Li16Tl15Zn16MnS32 in P1 by r2SCANh (remark: the magnetic order is undecided) -> largest local moment 4.71 μB, saturation magnetic polarisation Js 0.04 T
CuCdAlS3 in #8, (1 0 0) slab by r2SCAN (remark: may be polar) -> E_surf 0.61 J/m²
InAl2N3 in #36 by HSEsol -> calculated Eg (direct) 3.61 eV, calculated band-gap energy (incl. SOC) 3.61 eV, ρ_calc 5.02 g/cm3, energy relative to the most stable decomposition products 5 meV/atom
TaSe in R-3m by r2SCAN+D4 -> bulk modulus 53 GPa